{"compound": "Rh2In", "space_group": "Pnma", "method": "r2SCAN", "Rh–In nearest-neighbor distance [Å]": 2.71, "shortest Rh–Rh distance [Å]": 2.72}
{"compound": "CuTa2F12", "space_group": "P-1", "method": "r2SCAN+U+rVV10", "hull distance [meV atom⁻¹]": 0.0, "crystal density [g cm⁻³]": 5.55, "DFT+SOC formation energy [eV/atom]": -3.167}
{"compound": "2H-GaP", "experiment": "GaP (F-43m): longitudinal speed of sound = 6.33 km/s, transverse speed of sound = 3.75 km/s; GaP (cubic, F-43m): Debye temperature = 445 K (300 K)", "method": "r2SCAN", "B/G": 1.53, "longitudinal wave velocity [km s⁻¹]": 6.30, "shear sound velocity [km s⁻¹]": 3.72, "vm [km s⁻¹]": 4.12, "θ_Debye [K]": 450, "minimal lattice thermal conductivity (k_min) [W/(m K)]": 1.0}
{"compound": "NbMnCo4", "space_group": "F-43m", "method": "r2SCAN", "shortest Co–Co distance [Å]": 2.35, "Mn–Co nearest-neighbor distance [Å]": 2.77, "Nb–Co nearest-neighbor distance [Å]": 2.77}
{"compound": "Ca6RuTe2", "space_group": "P-62m", "method": "r2SCAN+rVV10", "logarithmic derivative of the magnetic moment with respect to volume": 1.89, "incompressibility K [GPa]": 36.8}
{"compound": "Ru2ZrGa", "space_group": "Fm-3m", "method": "r2SCAN", "lightness in the CIE L*a*b* color space": 77, "CIELAB a* (+ red, − green)": -6, "CIE b*": 12, "metric chroma C*ab": 13}
{"compound": "NiGe", "space_group": "P6/mmm", "method": "r2SCAN", "orbital-resolved DOS at EF for Ni 3d (eV⁻¹ per Ni atom)": 0.61, "orbital-resolved DOS at EF for Ge 4s (eV⁻¹ per Ge atom)": 0.099, "orbital-resolved DOS at EF for Ge 4p (eV⁻¹ per Ge atom)": 0.43}
{"compound": "LiTl3Mo2O8", "space_group": "P63mc", "method": "r2SCAN", "second-order elastic constant C11 [GPa]": 61.5, "second-order elastic constant C12 [GPa]": 33.6, "second-order elastic constant C13 [GPa]": 23.1, "second-order elastic constant C33 [GPa]": 46.1, "second-order elastic constant C44 [GPa]": 4.7}
{"compound": "V5Rh4Pd", "space_group": "P4/mmm", "method": "r2SCAN", "ρλ along the worst axis [×10⁻¹⁶ Ω m²]": 12.0}
{"compound": "C22H24N4O8", "space_group": "P-1", "method": "r2SCAN+rVV10 shifted to the HSE06 gap", "refractive index in the long-wavelength limit": 1.79, "electronic contribution to the dielectric constant": 3.20, "index of refraction at 589 nm": 1.88, "double refraction at long wavelengths": 0.395, "optical birefringence at 589 nm": 0.512, "direct absorption edge (α = 1 μm⁻¹) [eV]": 2.73}
{"compound": "Ni2Zn5", "space_group": "P4/mbm", "method": "r2SCAN", "average interband dielectric loss factor ε″ over the 800–2500 nm band": 14}
{"compound": "Sr2Au4Zn5", "space_group": "Fmmm", "method": "r2SCAN", "intraband plasma frequency [eV]": 4.89, "square root of the mean-square Fermi velocity [×10⁵ m/s]": 6.61, "product of electrical resistivity ρ and carrier mean free path λ [×10⁻¹⁶ Ω m²]": 15.1, "lowest Drude plasma frequency [eV]": 4.14, "largest principal plasma frequency [eV]": 5.81, "product of resistivity and electron mean free path along the most favourable axis [×10⁻¹⁶ Ω m²]": 11.1}
{"compound": "Y3In", "space_group": "Immm", "method": "r2SCAN", "real part of the relative permittivity at 633 nm": 2.7, "imaginary permittivity ε″ at 633 nm": 18}
{"compound": "Mg3PdGa3", "space_group": "C2/m", "method": "r2SCAN", "shear modulus [GPa]": 35.1, "elastic modulus [GPa]": 89.3, "Poisson's ratio": 0.27, "crystal density [g cm⁻³]": 5.14, "incompressibility K [GPa]": 60.8, "universal elastic anisotropy index": 1.0}
{"compound": "Ca8GaSn2", "space_group": "C2/m", "method": "r2SCAN", "theoretical Eg (with SOC) [eV]": 0.00}
{"compound": "Cs8AuI3Br4", "space_group": "R-3m", "method": "r2SCAN+rVV10", "mean Bader charge on cesium atoms [e]": 0.82, "mean Bader charge on gold atoms [e]": -0.80, "mean Bader charge on iodine atoms [e]": -0.81, "mean Bader charge on bromine atoms [e]": -0.84}
{"compound": "MoNi12Ge3", "space_group": "P4/mmm", "method": "r2SCAN", "ρλ along the worst axis [×10⁻¹⁶ Ω m²]": 54.7}
{"compound": "Na2SrMnV2O8", "space_group": "P21/c", "method": "r2SCAN+U", "B/G": 1.95, "longitudinal wave velocity [km s⁻¹]": 5.68, "shear sound velocity [km s⁻¹]": 3.13, "vm [km s⁻¹]": 3.49, "θ_Debye [K]": 441, "minimal lattice thermal conductivity (k_min) [W/(m K)]": 1.2}
{"compound": "ordered Cs0.5K0.5EuI3", "space_group": "Amm2", "method": "r2SCAN+rVV10", "Eu–I nearest-neighbor distance [Å]": 3.17, "K–I nearest-neighbor distance [Å]": 3.72, "Cs–I nearest-neighbor distance [Å]": 3.83}
{"compound": "Na2Ti(OH)6", "space_group": "R-3", "method": "r2SCAN+rVV10", "average atomic basin volume of sodium from Bader analysis [Å^3]": 7.9, "average atomic basin volume of titanium from Bader analysis [Å^3]": 6.8, "average atomic basin volume of oxygen from Bader analysis [Å^3]": 15.8, "average atomic basin volume of hydrogen from Bader analysis [Å^3]": 2.3}
{"compound": "Cu2Ag5", "space_group": "C2/m", "method": "r2SCAN", "mean Bader charge on copper atoms [e]": 0.08, "mean Bader charge on silver atoms [e]": -0.03}
{"compound": "La2PtCu5", "space_group": "Cmcm", "method": "r2SCAN", "unscreened free-electron (Drude) plasma energy [eV]": 3.48, "unscreened plasma energy (minimum over polarisation directions) [eV]": 2.39, "lowest plasmon energy [eV]": 11.82, "Q_LSP (−ε′/ε″) at 633 nm": 0.42, "αs (opaque sample) [%]": 38, "visible light transmittance of a 10 nm film [%]": 34}
{"compound": "RbBe2B2O4(BO3)", "space_group": "Pmn21", "method": "r2SCAN", "average atomic basin volume of rubidium from Bader analysis [Å^3]": 26.0, "average atomic basin volume of beryllium from Bader analysis [Å^3]": 1.4, "average atomic basin volume of boron from Bader analysis [Å^3]": 1.7, "average atomic basin volume of oxygen from Bader analysis [Å^3]": 16.2}
{"compound": "LaPdGa", "space_group": "Pnma", "method": "r2SCAN", "mean Bader charge on lanthanum atoms [e]": 1.41, "mean Bader charge on palladium atoms [e]": -1.17, "mean Bader charge on gallium atoms [e]": -0.24}
{"compound": "ZrNbSn", "space_group": "I4/mmm", "method": "r2SCAN", "real part of the relative permittivity at 633 nm": -2.1, "imaginary permittivity ε″ at 633 nm": 24}
{"compound": "CaFe2Br8", "space_group": "C2/m", "method": "r2SCAN+U+rVV10", "Néel temperature TN [K]": 30, "mean-field estimate of the ordering temperature [K]": 47, "Curie–Weiss θ [K]": -60, "magnon band width [meV]": 5.6, "spin-wave velocity along the fastest direction [km s⁻¹]": 2.9, "lowest magnon propagation speed [km s⁻¹]": 1.7}
{"compound": "SrPdAl", "space_group": "Pnma", "method": "r2SCAN", "orbital-resolved DOS at EF for Sr 4d (eV⁻¹ per Sr atom)": 0.38, "orbital-resolved DOS at EF for Pd 4d (eV⁻¹ per Pd atom)": 0.18, "orbital-resolved DOS at EF for Al 3p (eV⁻¹ per Al atom)": 0.63}
{"compound": "Mg5PdAu2In2", "space_group": "P4/mbm", "method": "r2SCAN", "mean Bader charge on magnesium atoms [e]": 1.53, "mean Bader charge on palladium atoms [e]": -2.69, "mean Bader charge on gold atoms [e]": -2.04, "mean Bader charge on indium atoms [e]": -0.45}
{"compound": "Zr3NiRhIrAl3", "space_group": "P-6", "method": "r2SCAN", "E_form [eV/atom]": -0.9}
{"compound": "La3N2", "space_group": "P-3m1", "method": "r2SCAN+rVV10", "number of electrons outside the atoms per formula unit": 0.16}
{"compound": "LaAg3Ga", "space_group": "Cm", "method": "r2SCAN", "lightness in the CIE L*a*b* color space": 81, "CIELAB a* (+ red, − green)": 1, "CIE b*": 11, "metric chroma C*ab": 11}
{"compound": "La2Pd3GeSi4", "space_group": "P-4m2", "method": "r2SCAN", "lightness in the CIE L*a*b* color space": 77, "CIELAB a* (+ red, − green)": 0.00, "CIE b*": 2, "metric chroma C*ab": 2}